Calculated properties

MS0 run on Y4InSe3 (space group I4/mmm, tetragonal) finished: atomic volume = 25.5 Å³ per atom